First-principles data

With rev-vdW-DF2, we obtain for CH3C(CH2)N adsorbed on Si-terminated NiSi2(111) a minimum bond length from adsorbed-species carbon to surface silicon of 1.95 angstrom, a minimum bond length from adsorbed-species nitrogen to surface silicon of 1.76 angstrom, a minimum bond length from adsorbed-species nitrogen to surface nickel of 2.02 angstrom, a length of the longest C-H bond within the adsorbed species of 1.11 angstrom, a longest C–C bond in the adsorbed species of 1.50 angstrom and an intramolecular C–N bond length of the adsorbed species of 1.29 angstrom.
With rev-vdW-DF2, we obtain for CCHCHC adsorbed on Si-terminated C49-TiSi2(021) (axes a < c < b) a minimum bond length from adsorbed-species carbon to surface silicon of 1.87 angstrom, a minimum bond length from adsorbed-species carbon to surface titanium of 2.26 angstrom, a longest C–C bond in the adsorbed species of 1.50 angstrom and an intramolecular C–H bond length of the adsorbed species of 1.09 angstrom.
With rev-vdW-DF2, we obtain for SiCl2CH2CHCH2 adsorbed on Ni/Si-terminated NiSi(111) a minimum bond length from adsorbed-species carbon to surface silicon of 1.93 angstrom, a minimum bond length from adsorbed-species silicon to surface nickel of 2.27 angstrom, a longest C–C bond in the adsorbed species of 1.54 angstrom, an intramolecular C–Si bond length of the adsorbed species of 1.90 angstrom and a length of the longest Si-Cl bond within the adsorbed species of 2.12 angstrom.
With rev-vdW-DF2, we obtain for CHCHCHCHCHC on CsCl-type RuSi(110) terminated by both Ru and Si a minimum bond length from adsorbed-species carbon to surface silicon of 1.80 angstrom, a minimum bond length from adsorbed-species carbon to surface ruthenium of 2.09 angstrom, a minimum bond length from adsorbed-species hydrogen to surface ruthenium of 1.94 angstrom, a longest C–C bond in the adsorbed species of 1.48 angstrom and an intramolecular C–H bond length of the adsorbed species of 1.16 angstrom.
With rev-vdW-DF2, we obtain for CHOH adsorbed on Co/Si-terminated CoSi(100) a minimum bond length from adsorbed-species carbon to surface silicon of 1.87 angstrom, a minimum bond length from adsorbed-species carbon to surface cobalt of 1.99 angstrom, an intramolecular C–H bond length of the adsorbed species of 1.10 angstrom, an intramolecular C–O bond length of the adsorbed species of 1.39 angstrom and an intramolecular O–H bond length of the adsorbed species of 0.99 angstrom.
Calculations on the CH2 adsorbate on a Mo/Si-terminated (110) slab of tetragonal MoSi2 with rev-vdW-DF2 yield a minimum bond length from adsorbed-species carbon to surface silicon of 1.94 angstrom, a minimum bond length from adsorbed-species carbon to surface molybdenum of 2.41 angstrom, a minimum bond length from adsorbed-species hydrogen to surface molybdenum of 2.00 angstrom and a length of the longest C-H bond within the adsorbed species of 1.19 angstrom.
With rev-vdW-DF2, we obtain for HCN adsorbed on Si-terminated CoSi2(111) a minimum bond length from adsorbed-species carbon to surface silicon of 1.95 angstrom, a minimum bond length from adsorbed-species carbon to surface cobalt of 2.07 angstrom, a minimum bond length from adsorbed-species nitrogen to surface silicon of 1.74 angstrom, a minimum bond length from adsorbed-species nitrogen to surface cobalt of 2.04 angstrom, an intramolecular C–H bond length of the adsorbed species of 1.10 angstrom and an intramolecular C–N bond length of the adsorbed species of 1.31 angstrom.